Computed values

Task: estimate the PBEsol result for C diffusion along the Cu(111)/W(110) coincidence interface (10:8 surface unit cells, twist angle 5.3°, in-plane strain in W of -0.3% and -2.3%) (remark: the same calculation in r2SCAN missed its lab check; an idealized interface).
Answer: energy of substitutional C relative to the lowest-energy C configuration there 0.87 eV and relative energy of interstitial C, referenced to the most stable C state there 0.00 eV

Q: What does PBEsol give for diffusion of C along the Ir(111)–TaN(0001) coincidence boundary, with N-terminated WC-type TaN (near-coincidence 16:13 cell, rotated through 13.9°, TaN layer under 2.7% and 2.7% in-plane strain) (remark: the same calculation in r2SCAN missed its lab check; an idealized interface)?
A: The energy of substitutional C relative to the lowest-energy C configuration there is 0.00 eV and the relative energy of interstitial C, referenced to the most stable C state there is 0.26 eV.

Q: What does PBEsol give for diffusion of carbon along the Σ3 (111)[1-10] symmetrical tilt grain boundary in body-centered cubic tantalum (remark: the same calculation in r2SCAN missed its lab check)?
A: The energy of substitutional C relative to the lowest-energy C configuration there is 0.41 eV and the relative energy of interstitial C, referenced to the most stable C state there is 0.00 eV.

Task: estimate the PBEsol result for diffusion of C along the Rh(111)–TaN(0001) coincidence boundary, with N-terminated WC-type TaN (near-coincidence 16:13 cell, rotated through 13.9°, TaN layer under 1.5% and 1.5% in-plane strain) (remark: the same calculation in r2SCAN missed its lab check; an idealized interface).
Answer: energy of substitutional C relative to the lowest-energy C configuration there 0.08 eV and relative energy of interstitial C, referenced to the most stable C state there 0.00 eV

Q: What does RPBE give for C grain boundary diffusion along the Σ9 (221)[1-10] symmetric tilt boundary in fcc Au (remark: the same calculation in r2SCAN missed its lab check)?
A: The energy of substitutional C relative to the lowest-energy C configuration there is 0.21 eV and the relative energy of interstitial C, referenced to the most stable C state there is 0.00 eV.

Q: What does PBEsol give for carbon diffusion along the (10-11)[1-210] symmetric tilt grain boundary in hexagonal close-packed ruthenium (remark: the same calculation in r2SCAN missed its lab check)?
A: The energy of substitutional C relative to the lowest-energy C configuration there is 1.53 eV and the relative energy of interstitial C, referenced to the most stable C state there is 0.00 eV.